HSE predicts that MgZrPt2Sb2 (space group I-42d, #122) has a calculated band gap of 0.57 eV.
r2SCAN+U shifted to the HSE06 gap predicts that Fr3UF7 (space group Cm, #8) has a zero-frequency electronic refractive index of 1.52, a high-frequency dielectric constant of 2.32, an index of refraction at 589 nm of 1.53, a long-wavelength birefringence of 0.011, an optical birefringence at 589 nm of 0.012 and an Abbe number of 74.
r2SCAN+rVV10 predicts that Ga2(SO4)(TeO3)(OH)2 (space group P2_1/m, #11) has a valence-band density-of-states effective mass of 13 m_e, a hole effective density of states (Nv) at room temperature of 1.2e+21 cm⁻³ and an energy separation ΔE to the next valence band of 0.00 eV.
r2SCAN+rVV10 gives Tl4La3PuS8 (space group R-3m, #166) an electron density-of-states effective mass of 10 m_e, an effective density of states in the conduction band at room temperature of 8e+20 cm⁻³, an energy of the next same-spin conduction band above the lowest conduction band of 0.05 eV, a valence-band density-of-states effective mass of 13 m_e, a hole effective density of states (Nv) at room temperature of 1.1e+21 cm⁻³ and an energy offset ΔE to the next same-spin valence band of 0.11 eV.